zinc-blende MnTe was studied in r2SCAN+rVV10, where its density equals 4.91 g/cm³ and its cohesive energy equals 3.52 eV/atom. When MnTe (P63/mmc) is measured, the cohesive energy is 585 kJ/mol, or 3.03 eV per atom (heats of formation). When MnTe (α, NiAs type, P63/mmc) is measured, the density is 6.14 g/cm³ (from older lattice constants, X-ray lattice constants).
MoSbTi4 [P3m1, #156] was studied in r2SCAN, where its density equals 6.63 g/cm³, its cohesive energy equals 4.76 eV/atom and its states at Fermi level equals 0.375 per eV per atom.
Cr2NaO8Y [I-4m2, #119] was studied in r2SCAN, where its density equals 3.62 g/cm³, its energy above competing phases equals -32 meV/atom and its cohesive energy equals 5.31 eV/atom.
Within r2SCAN, CInN2 [R-3m, #166] is found to have a density of 4.48 g/cm³, a cohesive energy of 4.72 eV/atom and a states at Fermi level of 0.224 per eV per atom.
SnGeTe2 [P4/mmm] was studied in vdW-DF3-opt2, where its density equals 6.28 g/cm³, its energy above competing phases equals 40 meV/atom and its states at Fermi level equals 0.03 per eV per atom.
AgHgI4Li [I-4, #82] was studied in r2SCAN+rVV10, where its density equals 5.44 g/cm³, its energy above competing phases equals 9 meV/atom and its cohesive energy equals 2.22 eV/atom.
CdZn5 [P-6m2, #187] was studied in PBEsol, where its density equals 7.92 g/cm³ and its states at Fermi level equals 0.24 per eV per atom.
Within r2SCAN+D4, AlO4W [C2/m, #12] is found to have a density of 7.73 g/cm³ and an energy above competing phases of -19 meV/atom. In experiments on it, the density is 7.69 g/cm³ (single crystal).
Within r2SCAN+rVV10, NaCaCu2O4 [Amm2] is found to have a density of 4.38 g/cm³, an energy above competing phases of 66 meV/atom, a cohesive energy of 4.43 eV/atom and a states at Fermi level of 0.19 per eV per atom.
AlIn2LaZn [I4mm, #107] was studied in r2SCAN, where its density equals 6.58 g/cm³, its energy above competing phases equals 27 meV/atom and its states at Fermi level equals 0.23 per eV per atom.
Cd3O8P2Zn2 [P21/c, #14] was studied in r2SCAN+rVV10, where its density equals 5.00 g/cm³, its energy above competing phases equals 63 meV/atom and its cohesive energy equals 4.28 eV/atom.
BBr2H4Tl3 [P3m1, #156] was studied in r2SCAN+rVV10, where its density equals 5.98 g/cm³, its energy above competing phases equals 22 meV/atom and its cohesive energy equals 2.98 eV/atom.